MnScAlS2Se2 in P1 / BEEF-vdW (remark: doubtful: the cell and its end members may not have kept one structure) / E_mix (ref. MnSc2S2Se2 and MnAl2S2Se2, both P1) 3.974 meV atom⁻¹